compound & case & method & remark & transition level ε(+2/+1) measured from the VBM [eV] \\
\hline
h-BN & B-site Ta & G0W0@r2SCAN + r2SCAN+rVV10 relaxation energies & spin-orbit coupling matters here, and is left out; less sure for a partly filled d or f shell; an unsure finite-size correction; the host's gap may be too narrow; not converged with the cell's size; not checked against measurements & 2.25 \\